Computed values

HSE06 on r2SCAN geometries run on GaSb in #216, full 60° dislocation, Burgers vector 1/2⟨110⟩, line along ⟨110⟩, glide plane (111), core structure: Ga core: glide set, with a 5/7 ring and a single period; Sb core: glide set, with a 5/7 ring and its core atoms paired along the line, dipole array with cores 21 Å apart (remark: the same calculation in r2SCAN missed its lab check) finished: relative core energy ΔE_core (vs the r2SCAN ground-state core, mean of Ga and Sb cores) = 0.021 eV/Å